Calculated properties

With DFT (r2SCAN), we obtain for MnNbPd6 (P4/mmm) (face: (1 1 2)) a (112) surface energy (lowest-energy termination) of 1.65 J/m² and a WF of the (112) termination with the lowest surface energy of 4.63 eV.
Calculations on Dy2SeSn (I4_1/amd) (face: (1 1 2)) with DFT (r2SCAN) yield a (112) surface energy (lowest-energy termination) of 1.08 J/m².